Computed values

CCH2CH2CCCHCHC on Ir(111) was studied in rev-vdW-DF2, where its shortest bond from adsorbate C to surface Ir equals 1.97 Å and its longest C-C bond length within the adsorbate equals 1.54 Å.